- LiF (Fm-3m): PBEsol Poisson's ratio (Voigt–Reuss–Hill average) 0.209, longitudinal wave speed c_L in a polycrystal 7.377 km/s, polycrystalline shear wave velocity 4.474 km/s, Θ_D (elastic) 735.4 K; vs experimental value: Poisson's ratio 0.225, longitudinal speed of sound 7.2 km/s (298 K), transverse speed of sound 4.31 km/s, Debye temperature 732 K (measured at about half the Debye temperature)
- ZB GaAs: PBEsol Poisson's ratio (Voigt–Reuss–Hill average) 0.242, empirical Vickers hardness estimate 6.502 GPa, longitudinal wave speed c_L in a polycrystal 4.890 km/s, polycrystalline shear wave velocity 2.851 km/s, Θ_D (elastic) 332.7 K; vs experimental value: Poisson's ratio 0.24, Knoop hardness 750 kgf/mm² (50 g load), longitudinal speed of sound 5.24 km/s, transverse speed of sound 3.35 km/s (single crystal, 300 K, piezoelectrically active shear mode), Debye temperature 344 K (0 K)
- Rb (Im-3m): AM05 (remark: doubtful) Poisson's ratio (Voigt–Reuss–Hill average) 0.346; vs experimental value: Poisson's ratio 0.3 (bcc, 298 K)